Computed values

molybdenum in Im3̄m, freestanding 0.67 nm (110) film, 3 layers of atoms, upper face decorated with ordered hydrogen adatoms at an areal density of 7.1 nm⁻² by r2SCAN meta-GGA => Fermi-level DOS normalized per conductor atom 0.952 states/(eV atom)
Rh in Fm-3m, free-standing 0.67 nm thick (110) film, 5 atomic layers, with 9.8 H atoms/nm² adsorbed in an ordered layer on the top face by RPBE on rescaled r2SCAN geometries (remark: functionals differ widely on its moments) => Fermi-level DOS normalized per conductor atom 1.63 states/(eV atom)
Mo₃₀Si₄₅O₂₅ in amorphous form, melt-quench model by LDA on PBEsol geometries (remark: its elements have begun to separate, so it may depend on the cell's size; a learned potential made the glass) => D(E_F) 0.35 states/(eV atom)
zirconium disilicide in Cmcm, vacancies created by randomly removing Zr atoms, defect-to-lattice-site ratio 11.8:100, corresponding to 35% of the zirconium positions by LDA on PBEsol geometries (remark: many defects may have changed form on relaxing; a cell changed shape, which a film might not allow) => electronic density of states at the Fermi energy, N(E_F) 0.38 states/(eV atom)